According to DFT-PBEsol, ZrTi₂Ir (Ama2) has an electronic DOS in a window of about ±0.4 eV centered on the Fermi energy of 1.295 states/eV per atom and a maximum zone-centre vibrational frequency of the computational cell of 296.0 cm^-1.
According to DFT-PBEsol, substitutional Ag on the Cu site (AgCu) (next to 4 Al, 4 Cu and 3 Ir) in Ir₃Cu₄Al₃ (P1̄) (substituted fraction x = 1/12) has an electronic DOS in a window of about ±0.4 eV centered on the Fermi energy of 0.454 states/eV per atom.
According to DFT-PBEsol, substitutional Cd on the In site (CdIn) (site 1 of 2) in Pd₁₂CuIn₃ (P4/mmm) (substituted fraction x = 1/6) has an electronic DOS in a window of about ±0.4 eV centered on the Fermi energy of 0.834 states/eV per atom.
At the DFT (LDA) level, substitutional Ge on the Sb site (GeSb) (9-fold site) in BaPd₆Sb₄ (P6̄m2) (substituted fraction x = 1/12) shows an electronic DOS in a window of about ±0.4 eV centered on the Fermi energy of 0.507 states/eV per atom.
At the GFN1-xTB (tight binding) level, the neutral Ge vacancy (VGe) (site 5 of 7) in SnGe₇ (Imm2) (32-atom host supercell) shows an electronic DOS in a window of about ±0.4 eV centered on the Fermi energy of 0.282 states/eV per atom.
According to optB88-vdW, Y₂Ir₃Si₅ (C2/c) has an electronic DOS in a window of about ±0.4 eV centered on the Fermi energy of 0.361 states/eV per atom.
At the DFT-r2SCAN level, Hf₃Nb₄C₂N₅ (P1) shows an electronic DOS in a window of about ±0.4 eV centered on the Fermi energy of 0.327 states/eV per atom.
At the DFT (LDA) level, substitutional As on the Sn site (AsSn) in Ag₂Sn (C2/m) (substituted fraction x = 1/12) shows an electronic DOS in a window of about ±0.4 eV centered on the Fermi energy of 0.327 states/eV per atom.